Computed values

Formula	Symmetry	System	Theory	Remark	Cell volume per atom [Å³ per atom]
ordered In0.5Ga0.5P0.5As0.5	P3m1	-	PBE	-	25.1
CuCo3	R-3m	-	EAM (force field)	-	11.3
Zr3Ti5Si8	Pmm2	at 2 GPa	r2SCAN	-	15.8
TaVN2	P4/mmm	-	MACE-MPA-0 (machine-learned potential)	not the ground state	9.8
Co2Ni2GeSi3	Pm	+2.4% biaxial strain in the (001) plane	PBE	-	12.7
ordered CdSe0.25Te0.75	P3m1	(0001) in-plane biaxial strain of +1%	PBE	-	35.0
SnGe4Si	P3m1	(11-20) in-plane biaxial strain of -1.5%	MACE-MPA-0 (machine-learned potential)	-	24.2
ordered Nb0.5Ta0.5WSe4	P3m1	-	PBE+D3(BJ)	-	20.6
GeAs2S2Te2	I-4m2	-	SevenNet-0 (machine-learned potential)	-	24.7
ordered Ga0.25Sc0.5In0.25N	P4/mmm	-	SevenNet-0 (machine-learned potential)	-	11.6
ordered GaP0.75Sb0.25	Amm2	+1.5% uniaxial deformation along [100]	PBE	-	23.2
MoSiC2	P3m1	-	PBEsol	-	11.4